## Mg3Pd4Pt2Cu3 [#115], non-spin-polarized
r2SCAN results
shear modulus of elasticity: 45 GPa
Young's modulus of elasticity: 122 GPa

## barium monosilicide [#63]
r2SCAN results
shear modulus of elasticity: 21 GPa
Young's modulus of elasticity: 53 GPa

## NbRuSi [#189]
r2SCAN results
shear modulus of elasticity: 110 GPa
Young's modulus of elasticity: 288 GPa

## YIn [Cmcm]
r2SCAN results
shear modulus of elasticity: 33 GPa
Young's modulus of elasticity: 85 GPa